Computed values

rev-vdW-DF2 run on reaction CoCp(CO)2* → Co(CO)2* + (Cp)* on Co/Si-terminated CoSi(100) precovered with 14.1 Si per nm², 1.56 nm² cell (remark: the barrier may be too high, as the path starts above the reactants' lowest state; the surface itself rearranges; DFT didn't follow the whole path) finished: Co–C distance in the transition state, breaking bond = 2.00 angstrom, transition-state imaginary-mode wavenumber with immobile slab atoms, sign dropped = 74 cm^-1, net Bader charge of the adsorbate at the transition state = -1.26 e, zero-point vibrational energy correction to the forward reaction barrier = -0.06 eV